compound & space group & system & theory & remark & result \\
\hline
WIrCu4 & F-43m & - & AM05 & - & formation energy 0.11 eV per atom \\
AgCuCdSiTe4 & I-4 & - & PET-OMat-S (machine-learned potential) & - & formation energy -0.18 eV per atom \\
tin monophosphide & R-3m & - & HSE06+D3(BJ) & doubtful & calculated smallest direct gap 0.626 eV \\
Sr3SnTe4 & Pmm2 & - & PET-OMat-S (machine-learned potential) & - & shear modulus (Hill average) 18.01 GPa; Young's modulus (Hill average) 45.17 GPa; Poisson's ratio (Hill average) 0.254; longitudinal speed of sound in a polycrystal 3.310 km/s; transverse speed of sound in a polycrystal 1.900 km/s; elastic Debye temperature 188.4 K \\
Al4Si2SeS & P1 & - & PET-OMAD-S (machine-learned potential) & - & shear modulus (Hill average) 29.01 GPa; Young's modulus (Hill average) 75.17 GPa; highest zone-centre vibration of the computed cell 495.4 cm⁻¹; energy relative to the I-4 order 33.02 meV/atom; Poisson's ratio (Hill average) 0.295; longitudinal speed of sound in a polycrystal 6.271 km/s \\
Ba2MnSe4 & Fmmm & - & PBEsol & not the ground state & volume 26.8 Å³ per atom \\
ZnSc2GeO6 & P-3m1 & - & SevenNet-l3i5+D3(BJ) (machine-learned potential) & - & shear modulus (Hill average) 24.59 GPa; Young's modulus (Hill average) 67.61 GPa; elastic constant C11 182.4 GPa; elastic constant C12 136.9 GPa; elastic constant C13 65.45 GPa; elastic constant C33 72.28 GPa \\
FeIr2Co & Pmmn & (001) plane strained biaxially by +2%, remaining dimensions unchanged & MS-B86bl & - & density of states within about 0.2 eV of the Fermi level 0.927 states/eV per atom; spin polarisation near the Fermi level 49.32 %; largest spin moment on one atom 2.571 μB \\